orthorhombic IrSeTe (Pmn21, no. 31) by PET-MAD-S 1.6 (machine-learned potential) -> isotropic shear modulus μ (Hill approximation) 46.10 GPa, Young's modulus E in the Hill approximation 120.9 GPa, Poisson's ratio (Hill) 0.311, aggregate compressional wave velocity VP 4.092 km/s, isotropic aggregate VS 2.142 km/s, elastic-constant Debye temperature TD 254.7 K
In5P3As2 (R3m) by r2SCAN -> conduction-band effective mass 0.04 m_e
monoclinic Sn2Ge3SiN8 (Cm, no. 8) by PBEsol -> harmonic mean of the directional hole effective masses 0.831 m_e, isotropic shear modulus μ (Hill approximation) 133.1 GPa, Young's modulus E in the Hill approximation 330.8 GPa
trigonal ZrSn2SSe5 (P3m1, no. 156) by LDA -> calculated lowest direct bandgap 0.690 eV
rhombohedral AlInO3 (R3c, no. 161) by LDA -> volume per atom 9.9 A^3/atom
cubic MgCdGa4O8 (F-43m, no. 216) by GFN1-xTB (tight binding) -> volume per atom 11.6 A^3/atom
cubic Ba2TiRuO6 (Fm-3m, no. 225), initially I4/m by HSE06 -> calculated Eg 0.00 eV
monoclinic NbTi5O12 (C2/m, no. 12) by PBEsol -> min. O–1NN distance 1.917 Å, longest O–neighbour distance in the first coordination sphere 1.998 Å
rhombohedral Co3PdSi4 (R3, no. 146), (10-10) plane strained biaxially by -2% by WC -> volume per atom 11.2 A^3/atom
trigonal Ga2SiTe (P3m1, no. 156), (0001) plane strained biaxially by +2% by PBE+D3(BJ) -> E(ε) − E(0) 8.269 meV atom⁻¹, half-trace of the in-plane stress tensor (compression negative) 2.512 GPa
rhombohedral AgIn2 (R3m, no. 160) by LDA -> density of states within about 0.2 eV of the Fermi energy 0.393 states/eV per atom
rhombohedral GaBPAs (R3m, no. 160) by r2SCAN -> conduction-band effective mass 0.31 m_e
trigonal In2O3 (P-3m1, no. 164) by HSE06@PBE -> calculated Eg 1.91 eV; vs experiment: In2O3 (bixbyite): optical gap 3.7 eV (onset of strong direct absorption, not the fundamental gap, optical absorption)
tetragonal LaIrSi3 (I4mm, no. 107), -3% (001) biaxial strain, out-of-plane dimension fixed by r2SCAN -> lowest q = 0 optical phonon frequency ν_opt (minus sign if imaginary) 125.4 cm-1
BaSnNb2O6 (P4/mmm) by SevenNet-0 (machine-learned potential) -> volume per atom 14.1 A^3/atom
Se3Cl2 (P21/c), +2.4% uniaxial strain along [100], other dimensions held by PBE+D3(BJ) -> E(ε) − E(0) 0.868 meV atom⁻¹, σ_uniaxial (tensile > 0) 0.484 GPa
V2NbMoO8 (Cmmm), +1% biaxial strain in the (100) plane by PET-OMat-S (machine-learned potential) (remark: doubtful: it relaxed to a cell whose proportions differ from the given one's by over 8%) -> volume per atom 11.6 A^3/atom
trigonal HfSiC2 (P3m1, no. 156) by r2SCAN -> conduction-band effective mass 0.84 m_e
cubic Hg2AuBi (F-43m, no. 216), at 3 GPa by r2SCAN -> volume per atom 23.1 A^3/atom
FeNiB2 (Imma) by PBE (remark: doubtful: it includes the strain energy of another functional's geometry) -> enthalpy of formation -0.31 eV/atom
trigonal W3MoSSe7 (P3m1, no. 156) by LDA -> conduction-band effective mass 0.46 m_e
orthorhombic ZrTaSiGe (Pmm2, no. 25) by PBEsol -> lattice constant a 3.724 Å, length of lattice vector b 7.640 Å, cell parameter along the c axis 4.773 Å, density ρ 9.119 g/cm^3, mean nearest-neighbor separation 2.652 Å, min. Zr–1NN distance 2.708 Å
alpha-Si3N4, +2.4% (0001) biaxial strain, out-of-plane dimension fixed by PET-MAD-S 1.6+D3(BJ) (machine-learned potential) -> E(ε) − E(0) 19.61 meV atom⁻¹, half-trace of the in-plane stress tensor (compression negative) 12.08 GPa
InBP2 (P3m1) by PBE+D3(BJ) -> density ρ 4.942 g/cm^3, mean nearest-neighbor separation 2.288 Å, lattice constant a 3.277 Å, cell parameter along the c axis 20.33 Å, average In-site bond length (first coordination sphere) 2.820 Å